First-principles data

Task: estimate the HSE06 result for chromium incorporated on the vanadium sublattice (Cr_V) (site 1 of 3) in V5Ni [C2/m] (1 in 20).
Answer: density of states within about 0.4 eV of the Fermi level 0.750 states/eV per atom

Q: What does vdW-DF2 give for SrZn2AlSi [C2]?
A: The density of states within about 0.4 eV of the Fermi level is 0.237 states/eV per atom.